LAK on r2SCAN geometries predicts that a Ga atom (bonded to 4 O; 2.94 Å from the defect) at interstitial H (charge -1; as H on metal; nearest metals In at 1.8 Å, Zn at 2.7 Å, Zn at 2.7 Å, Ga at 2.9 Å and Ga at 3.3 Å) in amorphous InGaZnO4 with a low mass density of 5.24 g cm⁻³ (remark: such values missed their lab check; a learned potential made the glass; usually not the lowest form at this charge) has a ⁷¹Ga C_Q of 19.5 MHz. DFT-r2SCAN gives Co on an interfacial Si site (coincidence interface, Si-terminated CoSi2(111) / Ta-terminated WC-type TaN(0001)) (antisite on an Si site, 2.5 Å from the interface, 0.86 nm²/antisite, 7:12 matched surface cells, rotated 10.9°, TaN strained by -2.2%/-2.2%) (remark: not checked against measurements; an idealized interface, with no sites tried inside the TaN) a segregation energy relative to a substitutional site in bulk CoSi2 (negative = favorable segregation) of -0.19 eV. DFT-HSE06 predicts that C replacing Al neighboring the Al vacancy in corundum (aluminum(III) oxide) (charge 0, spin 1, about C1 symmetry, nucleus: Al with 6 O at 1.89 to 1.95 Å, part of the defect, 3.71 Å from the atom with the most spin) (remark: the ground state is unsure; the isotropic part lacks core polarization) has a smallest-magnitude principal value of the ²⁷Al hyperfine tensor of 0.28 MHz, a ²⁷Al principal hyperfine constant Aii (middle in magnitude) of -0.38 MHz and an aluminum-27 A-tensor principal value with the largest magnitude of -0.39 MHz. B2GP-PLYP-D3(BJ)//ωB97X-D3(BJ) predicts that the gas-phase dissociative electron attachment e⁻ + CBrI → CI + Br⁻ (remark: not checked against measurements) has a thermochemical threshold at 0 K of -0.55 eV. DFT-r2SCAN predicts that an O vacancy in amorphous In-Ga-Zn oxide (In:Ga:Zn = 1:2:1) (mean over sites, Fermi level at the conduction band minimum, against ½O2) (remark: a learned potential made the glass; not checked against measurements) has a formation energy of the defect in the +2 charge state of 3.74 eV and a formation energy of the defect in the 0 charge state of 3.79 eV. r2SCAN ΔSCF on r2SCAN+rVV10 geometries gives a C atom (bonded to 3 H and C) of intact adsorbed MeCHO on bare W(110) (coverage 0.88 per nm²) (remark: its lab check passed, but had no case like this) a C 1s core-level binding energy relative to EF (calibrated against one experimental peak) of 284.76 eV. scalar-relativistic MP2 predicts that a single gas-phase pair of neutral Al and Mn atoms (lowest-energy spin-unrestricted solution found) (remark: unlike r2SCAN's) has a 2M_S at R = 0.9 Å of 0.00, a 2M_S at R = 1 Å of 0.00, a 2M_S at R = 1.2 Å of 2, a 2M_S at R = 1.3 Å of 2 and a 2M_S at R = 1.4 Å of 2. scalar-relativistic LDA gives a single gas-phase pair of neutral Pd and Xe atoms (most stable electronic state found, E = 0 for the dissociated atoms) (remark: not checked against measurements) a pair interaction energy at an interatomic distance of 0.8 Å of 685.3 eV, a pair interaction energy at an interatomic distance of 0.9 Å of 436.1 eV, a pair interaction energy at an interatomic distance of 1 Å of 275.9 eV, a pair interaction energy at an interatomic distance of 1.1 Å of 173.9 eV, a pair interaction energy at an interatomic distance of 1.2 Å of 109.9 eV and a pair interaction energy at an interatomic distance of 1.3 Å of 69.73 eV. DFT (LDA) predicts that the antipolar Pbca phase of Hf0.5Zr0.5O2 with Co substituted on 9.38% of the cation sites and 4.69% of the O sites vacant for charge compensation (zero pressure, one Zr15Hf14Co3O61 SQS) (remark: not checked against measurements) has a pseudocubic short-axis length of 4.979 Å, an intermediate pseudocubic lattice constant of 5.050 Å and a longest pseudocubic lattice parameter of 5.133 Å. RPBE on rescaled rev-vdW-DF2 geometries gives the H_Si defect in the terminating Si plane of the C54 TiSi2(111) surface (axes a < b < c, H sits at the side of the vacancy, whose formation is included) (remark: the same calculation in rev-vdW-DF2 missed its lab check on pure metals; the clean surface is partly reconstructed) a substitution energy (H taken from gaseous ½ H2, Si returned to solid Si) of 0.16 eV and a segregation energy relative to the equivalent site 4.4 Å below the surface (negative if this site is favored) of -1.75 eV. DFT-r2SCAN predicts that wz-AlN with a cation-site Sc concentration of 41.7% ((0001) epitaxial film, biaxial strain of +3%, alloy modelled by one Al28Sc20N48 SQS, spatially uniform P reversal passing through hexagonal BN-like layers) (remark: not checked against measurements) has a polarization switching barrier of 41.8 meV per formula unit and an energy of the switched state relative to the initial state, with the dopant sites unchanged of -1.5 meV per formula unit. r2SCAN+rVV10 predicts that the reaction Si2H6(g) → Si2H5* + H* (dissociative adsorption) at the two atoms of one dimer (bare Ge and bare Ge) on otherwise H-covered Ge(001)-2×1 (2.56 nm² cell) has a R(Si-Ge) in the transition-state geometry, new bond of 2.83 Å, a R(H-Ge) in the transition-state geometry, new bond of 1.68 Å, a TS bond length of the Si–H bond that is cleaved of 1.74 Å and a lower bound on the magnitude of the imaginary frequency at the transition state of 196 cm^-1.